formula  symmetry  case  theory  remark  result
stannite SnCdCu2Te4  -  -  PBE0-1/3  doubtful  calculated maximum bandgap in the neighbourhood of the Fermi energy 1.812 eV
monoclinic VHf2S2Se4  Cm, No. 8  -  rev-vdW-DF2  -  density of states N(E) averaged over approximately EF ± 0.2 eV 0.490 states/eV per atom; spin polarization P close to the Fermi level 79.91 %; largest atomic spin magnetic moment 1.161 Bohr magnetons
ScRhCoIn  F-43m  (110) surface, 11.0 Å film  GGA-PBEsol  -  vacuum work function 4.26 eV
Au2In2Bi  Cmc21  (100) surface, 6.4 Å film  r2SCAN meta-GGA  doubtful  density of states N(E) averaged over approximately EF ± 0.2 eV 0.294 states/eV per atom
NiAs-type SnCu  P63/mmc  As substituting for Cu, 6.25% As  r2SCAN meta-GGA  -  unit-cell edge length a 4.193 Å; c-axis lattice parameter 5.010 Å; mean distance between the dopant and its 8 nearest neighbours 2.792 Å; ΔV_atom/V_atom 2.619 %
monoclinic Ga2Zn7Sc3  C2/m, No. 12  -  HSEsol  -  calculated bandgap 0.00 eV
orthorhombic RbHS  Cmcm, No. 63  V_Rb (q = 0), 24-atom simulation cell, with respect to the elemental phases  GGA-PBEsol  -  defect formation enthalpy ΔHf 3.66 eV
monoclinic TaGaSrO5  C2/c, No. 15  (010) surface plane, 9.2 Å thick  SCAN+rVV10  -  CBM depth below vacuum 4.20 eV
tetragonal GaScCa  P4/nmm, No. 129  N_i (q = 0), 24-atom host supercell  GGA-PBEsol  -  density of states N(E) averaged over approximately EF ± 0.4 eV 0.687 states/eV per atom
MnRh2S4  I41/amd  Pd substituting for Rh, 1 in 8  r2SCAN meta-GGA  doubtful  net spin magnetization integrated over the cell 0.000 Bohr magnetons; largest atomic spin magnetic moment 4.181 Bohr magnetons
orthorhombic MgRb2ClBr3  Immm, No. 71  (100) surface plane, 5.0 Å thick  r2SCAN meta-GGA  -  ionization energy 6.07 eV
monoclinic Ga2Al3InSe5S  Cm, No. 8  -  PET-OMAD-S+D3(BJ) (machine-learned potential)  -  B0 37 GPa
orthorhombic Ti2CaN3  Immm, No. 71  (010) surface plane, 4.1 Å thick  GGA-PBEsol  -  density of states N(E) averaged over approximately EF ± 0.2 eV 0.454 states/eV per atom
hexagonal Rh6SrGe3Si  P-6m2, No. 187  C_i (q = 0), 33-atom simulation cell, with respect to the elemental phases  mBEEF  doubtful: it includes the strain energy of another functional's geometry  defect formation enthalpy ΔHf 2.14 eV
tetragonal SnZnTl2Se4  I-42m, No. 121  Cd_Zn, 1 of 4 replaced  OFR2  doubtful: it includes the strain energy of another functional's geometry  substitutional energy 0.09 eV
Pd5Ag2Te  I4mm  Se substituting for Te, 1 in 4  GGA-PBEsol  -  density of states N(E) averaged over approximately EF ± 0.4 eV 0.487 states/eV per atom
rhombohedral V3ScO6  R3, No. 146  -  r2SCAN meta-GGA  -  density 4.655 g/cm3; average nearest-neighbor distance 1.988 Å; unit-cell edge length a 5.093 Å; c-axis lattice parameter 14.00 Å; mean V–neighbor distance (6 nearest neighbors) 2.027 Å; mean Sc–neighbor distance (6 nearest neighbors) 2.124 Å
orthorhombic WMoSi6C8  Amm2, No. 38  -  GAM  doubtful: the cells may be in different spin or electronic states, so their differences needn't come from the stated change  density of states N(E) averaged over approximately EF ± 0.4 eV 0.510 states/eV per atom; alloy formation enthalpy from the Fmm2 parent compounds MoSi3C4 and WSi3C4 19.62 meV per atom
NiRuSi  -  film, in (001) orientation,, ~10 Å thick, indexed on the ordered crystal's axes, outermost Ni replaced by Ir  mBEEF  -  calculated bandgap 0.00 eV
V5Sn  Cmmm  (100) surface, 8.7 Å film  v2-sregTM  -  density of states N(E) averaged over approximately EF ± 0.2 eV 1.097 states/eV per atom
orthorhombic Al3Au2RhZrHf2  Amm2, No. 38  Sc_Zr, 1 of 4 replaced  HSE06 hybrid DFT  -  density of states N(E) averaged over approximately EF ± 0.4 eV 0.406 states/eV per atom
Ga8P2As5Sb  Pm  Zn substituting for Ga (site 5 of 8), 1 in 16  r2SCAN meta-GGA  -  unit-cell edge length a 6.952 Å; unit-cell edge length b 3.953 Å; c-axis lattice parameter 13.23 Å; mean distance between the dopant and its 4 nearest neighbours 2.425 Å; ΔV_atom/V_atom -0.398 %
tetragonal Ni2Ir  I4/mmm, No. 139  Pt_Ni, 1 of 18 replaced  GGA-PBEsol  -  substitutional energy 0.00 eV
tetragonal Sc3SiN  P4/mbm, No. 127  (100) surface plane, 9.1 Å thick  BEEF-vdW  -  density of states N(E) averaged over approximately EF ± 0.2 eV 0.979 states/eV per atom